Computed values

When a (011̄1)-oriented Mg₂SI₂ surface (space group P3̄m1, #164) is calculated with r²SCAN+rVV10, the surface energy σ is 0.3 J m⁻². We ran r²SCAN+U on YBi₂SbO₆ (space group P2/c, #13) and found that its shear modulus μ is 29 GPa and its tensile modulus is 77 GPa. When Tl2MgS2 (space group C2/c) (no spin) is calculated with r²SCAN+rVV10, the density ρ is 6.24 g/cc and the E_coh is 3.36 eV per atom. When MnFeNi4Rh2 (space group P4mm) is calculated with DFT (r2SCAN), the density ρ is 9.55 g/cc, the energy above the convex hull of competing phases is 44 meV per atom, the E_coh is 4.81 eV per atom and the DOS at the Fermi level is 0.59 per eV per atom. We ran r²SCAN+D4 on BiSe (space group R-3m) and found that its incompressibility is 32 GPa. We ran DFT (r2SCAN) on a (101)-oriented CaAgGe surface (space group Pnma, #62) and found that its r2SCAN energy change on adsorption of NH₃ without dissociation is -0.85 eV. We ran r²SCAN+U on WTeO₆ (space group R3̄, #148) and found that its theoretical minimum vertical gap between the valence and conduction bands is 2.96 eV. We ran DFT (r2SCAN) on RbAg2VSe3S (space group C2) and found that its net magnetic moment μ is 0.0 μB per atom. We ran DFT (r2SCAN) on Mn₅Co₆Al (space group Cmmm, #65) and found that its shear modulus μ is 126 GPa and its tensile modulus is 313 GPa. We ran r²SCAN+rVV10 on Ba₅Ti₃O₁₀(O₂) (space group Cm, #8) and found that its density ρ is 5.88 g/cc and its E_coh is 6.22 eV per atom. We ran diffusion Monte Carlo on cohesion (with LDA's fixed nodes) on CuAu-ordered copper aluminum diselenide and found that its DMC cohesive energy is 3.70 eV per atom. When Ti₄Au₈N₃ (space group P3̄m1, #164) is calculated with DFT (r2SCAN), the net magnetic moment μ is 0.0 μB per atom. We ran DFT (r2SCAN) on interstitial H in ZrTaC₂ (space group R3̄m, #166) (remark: in a cell of 12 atoms) and found that its binding energy Eb of one inserted H atom is -1.40 eV and its ΔV on adding one H atom is 2.8 Å³. We ran DFT (r2SCAN) on Cu7Si2 (space group Cmcm) and found that its net magnetic moment μ is 0.0 μB per atom. We ran DFT (r2SCAN) on the (110) surface of Rh2As (space group Fm-3m) and found that its surface energy σ is 1.6 J m⁻². When LiDyS₂ (space group R3̄m, #166) is calculated with hybrid DFT (HSE06) (remark: 4f levels left out), the theoretical minimum vertical gap between the valence and conduction bands is 3.92 eV.